Calculated properties

With r2SCAN meta-GGA, we obtain for a Nb atom occupying a Ti lattice site (next to 6 N) in CMoNTi (space group No. 164) (1 in every 8 substituted) a density of states within about 0.4 eV of the Fermi level of 0.455 states/eV per atom.
With r2SCAN+SOC, we obtain for a neutral Sb interstitial in P3Pd4SbSr2 (space group No. 115) (30-atom supercell) a density of states within about 0.4 eV of the Fermi level of 0.343 states/eV per atom.
Calculations on a nanosheet of Hf3Se10Zr2 with HSE06 hybrid DFT yield an electron affinity of 4.89 eV.
Calculations on Hf2S3Se (space group P21/m) with r2SCAN+D3(BJ)-ATM yield a calculated widest gap near the Fermi level of 1.181 eV and a calculated gap between filled and empty levels of 1.181 eV.